Calculated properties

BaSO4 (space group Pnma), (001) surface, 7.1 Å film | r2SCAN | ionization energy: 7.00 eV
rhombohedral SiSbSe3 (space group No. 148), ultrathin sheet, N = 2 layers | rVV10 | hole effective mass (harmonic mean over directions): 0.729 m_e